According to binary-encounter-Bethe (BEB) theory on G0W0 levels//ωB97X-D3(BJ), gaseous HBr (name: hydrogen bromide) (remark: not checked against measurements) has a total ionisation cross section σ<sub>ion</sub> for 12 eV electrons of 0.104 Å², a total ionisation cross section σ<sub>ion</sub> for 15 eV electrons of 0.851 Å², a total ionisation cross section σ<sub>ion</sub> for 20 eV electrons of 2.08 Å², a total ionisation cross section σ<sub>ion</sub> for 30 eV electrons of 3.58 Å², a total ionisation cross section σ<sub>ion</sub> for 50 eV electrons of 4.58 Å² and a total ionisation cross section σ<sub>ion</sub> for 70 eV electrons of 4.65 Å².

According to r2SCAN+rVV10//rev-vdW-DF2, an acac adlayer on the Al-terminated (100) surface of NiAl (1.49 nm² cell, acac: acetylacetonate) (remark: not checked against measurements) has an adlayer energy of formation normalized per adsorbate, 0.7 adsorbates per nm², reference gases CH<sub>4</sub>, H<sub>2</sub>O and H<sub>2</sub> of 2.18 eV, an adlayer energy of formation normalized per adsorbate, 1.3 adsorbates per nm², reference gases CH<sub>4</sub>, H<sub>2</sub>O and H<sub>2</sub> of 2.21 eV, an adlayer energy of formation normalized per adsorbate, 2.0 adsorbates per nm², reference gases CH<sub>4</sub>, H<sub>2</sub>O and H<sub>2</sub> of 2.24 eV, an adlayer energy of formation normalized per adsorbate, 2.7 adsorbates per nm², reference gases CH<sub>4</sub>, H<sub>2</sub>O and H<sub>2</sub> of 2.26 eV and an adlayer energy of formation normalized per adsorbate, 3.3 adsorbates per nm², reference gases CH<sub>4</sub>, H<sub>2</sub>O and H<sub>2</sub> of 2.63 eV.

At the r2SCAN+rVV10 level, the etch step (*Ge)GeHCl2 + H2O(g) → *GeH + GeHCl2(OH)(g) (H2O breaking the last Ge-Ge back bond) on (111)-oriented germanium in which every top surface atom carries one H atom (simulation box with 1.25 nm² in-plane area) shows a length of the newly formed Ge–H bond in the product of 1.54 Å.

At the HSE06 hybrid DFT level, the Ni<sub>Si</sub> defect in zinc-blende SiGe (No. 216) (an ordered alloy, charge -2, spin 1, about C3v symmetry, nucleus: Ni with 4 Ge at 2.33 Å, part of the defect and with the most spin) shows a ∫(ρ↑ − ρ↓) dV over the atom's Voronoi cell of 1.302 electrons, a local s-channel spin population (PAW-sphere projection) of 0.006 electrons, a net p-electron spin within the atom's projector augmented-wave sphere of 0.043 electrons and a d-projected spin magnetization within the atom's PAW sphere of 1.111 electrons.